DFT results

Q: What does rev-vdW-DF2 give for bromine replacing one molybdenum atom 1.2 Å beneath the silicon-terminated (10-11) face of hexagonal MoSi2 (Br relaxes off the site) (remark: this method missed its lab check on pure metals; metastable, as the impurity lies lower away from the site)?
A: The ΔE for host + HBr(g) → host with Br replacing one Mo + ½ H2(g) + Mo(s) is 1.13 eV.

Task: estimate the RPBE on rescaled rev-vdW-DF2 geometries result for Pd_Cu in the outermost atomic layer of Cu(111) (remark: the same calculation in rev-vdW-DF2 missed its lab check on pure metals).
Answer: E_f(Pd_Cu) with respect to solid Pd and Cu -0.55 eV and segregation energy relative to the equivalent site 4.1 Å below the surface (negative if this site is favored) -0.10 eV

Q: What does rev-vdW-DF2 give for Rh filling a single Ni vacancy 4.4 Å beneath the δ-Ni2Si(100) surface with Ni termination (axes b < a < c) (remark: this method missed its lab check on pure metals; the clean slab may be magnetic)?
A: The incorporation energy of Rh in place of Ni with respect to crystalline Rh and ferromagnetic crystalline Ni is -0.28 eV.

Q: What does rev-vdW-DF2 give for a single Ru-for-Ti substitution 0.8 Å under the mixed Si–Ti termination of TiSi(210) (axes b < c < a) (remark: this method missed its lab check on pure metals)?
A: The E_f(Ru_Ti) with respect to solid Ru and Ti is 0.77 eV and the segregation energy relative to the equivalent site 5.1 Å below the surface (negative if this site is favored) is -0.60 eV.

Task: estimate the rev-vdW-DF2 result for the Sc_Si antisite 2.1 Å below the Sc-terminated ScSi(010) surface (axes c < a < b, Sc relaxes off the site) (remark: this method missed its lab check on pure metals; a host atom moved far off its site).
Answer: E_f(Sc_Si) with respect to solid Sc and Si 2.94 eV

Q: What does rev-vdW-DF2 give for Ir in place of one Si atom 3.3 Å below the Ni/Si-terminated NiSi(010) surface (axes b < a < c) (remark: this method missed its lab check on pure metals)?
A: The E_f(Ir_Si) with respect to solid Ir and Si is 1.50 eV and the segregation energy relative to the equivalent site 5.0 Å below the surface (negative if this site is favored) is -0.86 eV.

Q: What does RPBE on rescaled rev-vdW-DF2 geometries give for substitutional Sc at a site 1.9 Å below the Pd(100) surface (remark: the same calculation in rev-vdW-DF2 missed its lab check on pure metals)?
A: The E_f(Sc_Pd) with respect to solid Sc and Pd is -3.81 eV and the segregation energy relative to the equivalent site 3.9 Å below the surface (negative if this site is favored) is -0.20 eV.

Q: What does RPBE on rescaled rev-vdW-DF2 geometries give for Ni substituting for one Si atom at a depth of 2.6 Å in Si/Ti-terminated Ti5Si3(0001) (remark: the same calculation in rev-vdW-DF2 missed its lab check on pure metals)?
A: The substitution energy E_sub (Ni from FM bulk Ni, Si to bulk Si) is 1.26 eV and the segregation energy relative to the equivalent site 5.1 Å below the surface (negative if this site is favored) is -0.29 eV.

Q: What does rev-vdW-DF2 give for the Sb_Ni defect 4.3 Å beneath the Al-terminated (100) surface of NiAl (remark: this method missed its lab check on pure metals; the clean slab may be magnetic)?
A: The ΔE for host + SbH3(g) → host with Sb replacing one Ni + 3/2 H2(g) + Ni(s, ferromagnetic) is 2.54 eV.

Task: estimate the BEEF-vdW on rescaled rev-vdW-DF2 geometries result for Br on one Si site 5.1 Å below the Si-terminated C49-TiSi2(021) surface (axes a < c < b) (remark: the same calculation in rev-vdW-DF2 missed its lab check on pure metals; the real surface would probably be partly covered by its own adatoms).
Answer: ΔE for host + HBr(g) → host with Br replacing one Si + ½ H2(g) + Si(s) 3.07 eV

Task: estimate the BEEF-vdW on rescaled rev-vdW-DF2 geometries result for Pd substituting for one Si atom 4.2 Å beneath the Ru/Si-terminated (110) surface of CsCl-type RuSi (remark: the same calculation in rev-vdW-DF2 missed its lab check on pure metals).
Answer: E_f(Pd_Si) with respect to solid Pd and Si 2.30 eV

Q: What does r2SCAN+rVV10 on rescaled rev-vdW-DF2 geometries give for Pd in place of one Si atom 1.5 Å below the Si-terminated IrSi(011) surface (axes b < a < c) (remark: the same calculation in rev-vdW-DF2 missed its lab check on pure metals; a whole plane shifted sideways, so it may depend on the slab's size)?
A: The E_f(Pd_Si) with respect to solid Pd and Si is 2.89 eV.

Q: What does BEEF-vdW on rescaled rev-vdW-DF2 geometries give for Br substituted for one N atom 4.8 Å below the N-terminated ε-TaN(10-11) surface (remark: the same calculation in rev-vdW-DF2 missed its lab check on pure metals)?
A: The substitution energy of Br for N, Br from gaseous HBr minus ½ H2, N returned to gaseous NH3 minus 3/2 H2 is 7.64 eV.

Task: estimate the rev-vdW-DF2 result for Nb_Al in the outermost atomic layer of Al(111) (remark: this method missed its lab check on pure metals).
Answer: E_f(Nb_Al) with respect to solid Nb and Al -0.31 eV and segregation energy relative to the equivalent site 4.7 Å below the surface (negative if this site is favored) 0.83 eV

Task: estimate the RPBE on rescaled rev-vdW-DF2 geometries result for stepped Rh(211) with one Rh atom at a depth of 4.5 Å replaced by Nb (remark: the same calculation in rev-vdW-DF2 missed its lab check on pure metals).
Answer: E_f(Nb_Rh) with respect to solid Nb and Rh -1.65 eV

Q: What does BEEF-vdW on rescaled rev-vdW-DF2 geometries give for a single Sb_Ti substitution 0.2 Å below the (100) surface of TiN (Sb relaxes off the site) (remark: the same calculation in rev-vdW-DF2 missed its lab check on pure metals)?
A: The energy change on replacing one titanium atom with antimony drawn from gaseous SbH3 less 3/2 H2, the removed atom going to solid titanium is 2.81 eV and the segregation energy relative to the equivalent site 4.2 Å below the surface (negative if this site is favored) is -3.72 eV.

Q: What does RPBE on rescaled rev-vdW-DF2 geometries give for Pd in place of one Mo atom 4.1 Å below the Si-terminated Mo3Si(110) surface (remark: the same calculation in rev-vdW-DF2 missed its lab check on pure metals)?
A: The E_f(Pd_Mo) with respect to solid Pd and Mo is 1.27 eV.

Q: What does rev-vdW-DF2 give for Sn in place of one Si atom 0.4 Å below the Si-terminated ZrSi2(021) surface (axes c < a < b) (remark: this method missed its lab check on pure metals)?
A: The substitution energy E_sub (Sn from solid α-Sn, Si to solid Si) is -0.44 eV.